Task: estimate the HSE06 result for LaDyO3 (space group Pnma) (remark: 4f levels left out).
Answer: theoretical energy gap 6.31 eV

Q: What does r2SCAN give for CoNi8 (space group I4/mmm)?
A: The ρ is 9.27 g/cm3, the formation energy with respect to competing phases is -1 meV per atom, the cohesive energy E$_c$ is 4.67 eV per atom and the total density of states (TDOS) at E$_F$ is 0.82 per eV per atom.

Task: estimate the r2SCAN result for Y10Ge3Si3 (space group P-62m).
Answer: ρ 4.95 g/cm3, formation energy with respect to competing phases 0 meV per atom, cohesive energy E$_c$ 5.03 eV per atom and total density of states (TDOS) at E$_F$ 0.50 per eV per atom

Task: estimate the AMSET without the carriers' screening of phonons (r²SCAN's bands fitted to HSE06's, with spin-orbit coupling) result for tetragonal LiCuO (space group I4/mmm, no. 139).
Answer: μ$_p$ at 300 K from AMSET 27 cm² V⁻¹ s⁻¹, p-type PF_max (AMSET, 300 K) 3.4 μW/(cm K²), Seebeck coefficient calculated with AMSET at 300 K and a hole concentration of 10¹⁹ cm⁻³ 369 uV/K, peak p-type ZT at 300 K with an assumed lattice thermal conductivity 0.10, AMSET-calculated p-type mobility at 300 K along the axis with the second-highest mobility 31 cm² V⁻¹ s⁻¹ and polar optical phonon scattering rate of holes in the pure crystal at 300 K 27.5 per ps

Task: estimate the r2SCAN result for CuIn5S8 (space group F-43m).
Answer: incompressibility 76 GPa

Q: What does AMSET without the carriers' screening of phonons (r²SCAN's bands fitted to HSE06's, with spin-orbit coupling) give for CdZn3S4 (space group I-42m) (temperature: 900, bands: hse06, carriers: holes, doping: 19)?
A: The Seebeck coefficient calculated with AMSET at 900 K and a hole concentration of 10¹⁹ cm⁻³ is 538 uV/K, the p-type PF_max (AMSET, 900 K) is 20.9 μW/(cm K²), the p-type PF_max (AMSET, best axis, 900 K) is 20.9 μW/(cm K²), the p-type power factor anisotropy at 900 K (AMSET, best-axis peak over worst-axis value at the same doping) is 1.0 and the peak p-type ZT at 900 K with an assumed lattice thermal conductivity is 0.97.

Q: What does r²SCAN+U give for Li2MnGeO4 (space group Pmn21)?
A: The incompressibility is 88 GPa.

Q: What does r²SCAN with the gap of HSE06, with independent particles give for rock-salt InN?
A: The film extinction coefficient at 193 nm is 2.72, the refractive index n of the film at 193 nm is 2.78 and the film thickness required to reach an optical density of 3 at 193 nm is 37 nm.